First-principles data

1. orthorhombic KCrBr₃ (potassium chromium bromide) (space group Pnma): a calculation of effective masses (r2SCAN on HSE06's structure, without spin-orbit coupling) distance from the holes' edge to the other spin's 1.57 eV